First-principles data

We ran PET-OMAD-S+D3(BJ) (machine-learned potential) on the (11$\bar{2}$0) surface of pilsenite (Bi$_{4}$Te$_{3}$) (11.2 Å thick) and found that its surface energy is 0.77 J/m2.

We ran r2SCAN on RbCu$_{2}$I$_{3}$ (Pnma, orthorhombic) and found that its average volume per atom is 34.6 Å³ per atom.